| Formula | Space group | Case | Theory | Remark | Result |
|---|---|---|---|---|---|
| quartz (SiO₂) | No. 154 | interstitial hydrogen atom (Hᵢ), N↑ − N↓ equivalent to 0 μB at q = +1 and 1 μB at q = 0 | HISS + one-dimensional multiphonon theory with HSE06 coupling | one charge is never the lowest (negative U); one vibration describes it poorly; from an extrapolated curve; other routes probably dominate; such values missed their lab check badly, and real capture can be far faster | direct nonradiative multiphonon electron capture cross section at T = 300 K, initial charge state +1 2.4e-17 cm² |
| 4H-SiC | - | beryllium replacing carbon (Be_C), quasi-cubic C site, spin moment 2 μB in charge state 0 and 1 μB in charge state -1 | HISS + one-dimensional multiphonon theory with HSE06 coupling | the same atoms are lower as another defect; the spin is unsure; from an extrapolated curve; other routes probably dominate; such values missed their lab check badly, and real capture can be far faster | direct nonradiative multiphonon electron capture cross section at T = 300 K, initial charge state 0 2.5e-21 cm²; direct nonradiative multiphonon hole capture cross section at T = 300 K, initial charge state -1 6.5e-21 cm² |
| baddeleyite-type HfO₂ | - | interstitial copper atom (Cuᵢ), N↑ − N↓ equivalent to 0 μB at q = +3 and 1 μB at q = +2 | HSE06 + one-dimensional multiphonon theory | the host also self-traps holes; the repulsion is overstated; such values missed their lab check badly, and real capture can be far faster | direct nonradiative multiphonon hole capture cross section at T = 300 K, initial charge state +2 2.2e-20 cm²; direct nonradiative multiphonon hole capture cross section at T = 150 K, initial charge state +2 4.9e-22 cm²; direct nonradiative multiphonon hole capture cross section at T = 450 K, initial charge state +2 1.4e-19 cm²; hole trapping coefficient at 300 K via direct multiphonon emission, trap charge state +2 prior to capture 1.5e-13 cm³/s; local Arrhenius activation energy of the cross-section for capturing a hole at charge +2, near 300 K 0.13 eV |
| diamond-cubic Ge | Fd-3m | Ir on Ge's site, net spin 1 μB at charge 0 and 0 μB at charge -1 | HSE06 + one-dimensional multiphonon theory | the spin is unsure; from an extrapolated curve; other routes probably dominate; such values missed their lab check badly, and real capture can be far faster | direct nonradiative multiphonon hole capture cross section at T = 300 K, initial charge state -1 1.3e-15 cm²; direct nonradiative multiphonon hole capture cross section at T = 150 K, initial charge state -1 4.1e-17 cm²; direct nonradiative multiphonon hole capture cross section at T = 450 K, initial charge state -1 4.6e-15 cm²; hole trapping coefficient at 300 K via direct multiphonon emission, trap charge state -1 prior to capture 2.4e-08 cm³/s; local Arrhenius activation energy of the cross-section for capturing a hole at charge -1, near 300 K 0.10 eV |
| monoclinic Ga₂O₃ | - | missing gallium atom (v_Ga), 4-fold O-coordinated Ga site, mean distance 1.84 Å, total magnetic moment 2 μB for q = -1 and 1 μB for q = -2, metastable configuration for q = -1 | DD-r2SCAN + one-dimensional multiphonon theory with HSE06 coupling | one charge is never the lowest (negative U); the host also self-traps holes; from an extrapolated curve; near or past the s-wave limit, so it only shows fast capture; depends on where the coupling is taken; such values missed their lab check badly, and real capture can be far faster | direct nonradiative multiphonon hole capture cross section at T = 300 K, initial charge state -2 1.3e-15 cm² |
| wurtzite AlN | No. 186 | cadmium replacing aluminum (Cd_Al), N↑ − N↓ equivalent to 1 μB at q = 0 and 0 μB at q = -1 | r2SCAN + one-dimensional multiphonon theory with HSE06 coupling | from an extrapolated curve; near or past the s-wave limit, so it only shows fast capture; such values missed their lab check badly, and real capture can be far faster | direct nonradiative multiphonon hole capture cross section at T = 300 K, initial charge state -1 2.8e-13 cm² |
| InGaZnO₄ | No. 10 | aluminum replacing gallium neighboring a missing oxygen atom (Al_Ga–v_O), ordered cation arrangement, at the O site with 2 Ga and 2 Zn nearest neighbours, mean distance 1.99 Å, net magnetization 1 μB in charge state +1 and 0 μB in charge state 0, metastable structure in charge state +1 | HSE06 + one-dimensional multiphonon theory | one charge is never the lowest (negative U); the pair isn't bound at some charges; other routes probably dominate; such values missed their lab check badly, and real capture can be far faster | direct nonradiative multiphonon hole capture cross section at T = 300 K, initial charge state 0 8.1e-19 cm²; direct nonradiative multiphonon hole capture cross section at T = 150 K, initial charge state 0 2e-19 cm²; direct nonradiative multiphonon hole capture cross section at T = 450 K, initial charge state 0 2.2e-18 cm²; hole trapping coefficient at 300 K via direct multiphonon emission, trap charge state 0 prior to capture 6.6e-12 cm³/s; local Arrhenius activation energy of the cross-section for capturing a hole at charge 0, near 300 K 0.06 eV |
| zinc-blende InP | F-43m | Ga on P's site, net spin 2 μB at charge 0 and 1 μB at charge -1 | DD-r2SCAN + one-dimensional multiphonon theory with HSE06 coupling | the spin is unsure; the carrier changes its orbital on the way; from an extrapolated curve; other routes probably dominate; such values missed their lab check badly, and real capture can be far faster | direct nonradiative multiphonon hole capture cross section at T = 300 K, initial charge state -1 6.9e-19 cm² |
| ordered Hf₀.₅Zr₀.₅O₂ | No. 7 | missing zirconium atom (v_Zr), N↑ − N↓ equivalent to 1 μB at q = -1 and 0 μB at q = -2 | HISS + one-dimensional multiphonon theory with HSE06 coupling | the host also self-traps holes; from an extrapolated curve; near or past the s-wave limit, so it only shows fast capture; such values missed their lab check badly, and real capture can be far faster | direct nonradiative multiphonon hole capture cross section at T = 300 K, initial charge state -2 2.8e-14 cm² |
| β-Si₃N₄ | - | germanium replacing silicon neighboring a missing nitrogen atom (Ge_Si–v_N), 3-fold Si-coordinated N site, mean distance 1.74 Å, total magnetic moment 0 μB for q = +1 and 1 μB for q = 0, metastable configuration for q = 0 | HSE06 + one-dimensional multiphonon theory | other routes probably dominate; depends on where the coupling is taken; such values missed their lab check badly, and real capture can be far faster | direct nonradiative multiphonon electron capture cross section at T = 300 K, initial charge state +1 9.2e-20 cm²; direct nonradiative multiphonon electron capture cross section at T = 150 K, initial charge state +1 6e-20 cm²; direct nonradiative multiphonon electron capture cross section at T = 450 K, initial charge state +1 2.1e-19 cm²; C_n (300 K, direct multiphonon capture, defect charge q = +1 before capture) 1.3e-12 cm³/s; activation energy of the electron capture cross-section near 300 K, charge state +1 0.04 eV |
| wurtzite GaN | No. 186 | silicon replacing nitrogen (Si_N), N↑ − N↓ equivalent to 2 μB at q = +1 and 1 μB at q = 0 | HSE06 + one-dimensional multiphonon theory | one charge is never the lowest (negative U); the same atoms are lower as another defect; from an extrapolated curve; such values missed their lab check badly, and real capture can be far faster | direct nonradiative multiphonon hole capture cross section at T = 300 K, initial charge state 0 5.9e-17 cm²; direct nonradiative multiphonon hole capture cross section at T = 150 K, initial charge state 0 3.8e-17 cm²; direct nonradiative multiphonon hole capture cross section at T = 450 K, initial charge state 0 1.1e-16 cm²; hole trapping coefficient at 300 K via direct multiphonon emission, trap charge state 0 prior to capture 5.9e-10 cm³/s; local Arrhenius activation energy of the cross-section for capturing a hole at charge 0, near 300 K 0.03 eV |
| sinoite (Si₂N₂O) | - | missing silicon atom (v_Si), spin state with total moment 0 μB for defect charge -2 and 1 μB for defect charge -3, metastable form of the defect at charge -3 | DD-r2SCAN + one-dimensional multiphonon theory with HSE06 coupling | a lower electronic state was found; the carrier changes its orbital on the way; one vibration describes it poorly; from an extrapolated curve; the repulsion is overstated; depends on where the coupling is taken; such values missed their lab check badly, and real capture can be far faster | direct nonradiative multiphonon electron capture cross section at T = 300 K, initial charge state -2 1.6e-22 cm² |
| diamond cubic Si | Fd-3m | Zn on Si's site next to interstitial Fe, net spin 4 μB at charge 0 and 3 μB at charge -1 | DD-r2SCAN + one-dimensional multiphonon theory with HSE06 coupling | from an extrapolated curve; other routes probably dominate; such values missed their lab check badly, and real capture can be far faster | direct nonradiative multiphonon electron capture cross section at T = 300 K, initial charge state 0 7.1e-19 cm² |
| zinc blende GaAs | No. 216 | missing gallium atom (v_Ga), N↑ − N↓ equivalent to 1 μB at q = -2 and 0 μB at q = -3 | HSE06 + one-dimensional multiphonon theory | from an extrapolated curve; other routes probably dominate; such values missed their lab check badly, and real capture can be far faster | direct nonradiative multiphonon hole capture cross section at T = 300 K, initial charge state -3 1.9e-20 cm²; direct nonradiative multiphonon hole capture cross section at T = 150 K, initial charge state -3 1.4e-23 cm²; direct nonradiative multiphonon hole capture cross section at T = 450 K, initial charge state -3 1.6e-18 cm²; hole trapping coefficient at 300 K via direct multiphonon emission, trap charge state -3 prior to capture 2.9e-13 cm³/s; local Arrhenius activation energy of the cross-section for capturing a hole at charge -3, near 300 K 0.29 eV |
| m-ZrO₂ | - | sulfur replacing oxygen (S_O), O site, CN = 3 (Zr), d_avg = 2.09 Å, M = 1 μB (q = +1), 0 μB (q = 0) | HISS + one-dimensional multiphonon theory with HSE06 coupling | it has rearranged away from the named sites; one charge is never the lowest (negative U); the host also self-traps holes; from an extrapolated curve; depends on where the coupling is taken; such values missed their lab check badly, and real capture can be far faster | direct nonradiative multiphonon hole capture cross section at T = 300 K, initial charge state 0 6.4e-18 cm² |
| zircon-type HfSiO₄ | - | aluminum replacing silicon (Al_Si), N↑ − N↓ equivalent to 1 μB at q = 0 and 0 μB at q = -1 | DD-r2SCAN + one-dimensional multiphonon theory with HSE06 coupling | the same atoms are lower as another defect; the carrier changes its orbital on the way; from an extrapolated curve; near or past the s-wave limit, so it only shows fast capture; such values missed their lab check badly, and real capture can be far faster | direct nonradiative multiphonon hole capture cross section at T = 300 K, initial charge state -1 3.3e-12 cm² |
| wurtzite ZnO | P63mc | vacancy of Zn, net spin 2 μB at charge 0 and 1 μB at charge -1 | r2SCAN + one-dimensional multiphonon theory with HSE06 coupling | near or past the s-wave limit, so it only shows fast capture; such values missed their lab check badly, and real capture can be far faster | direct nonradiative multiphonon hole capture cross section at T = 300 K, initial charge state -1 8.6e-14 cm² |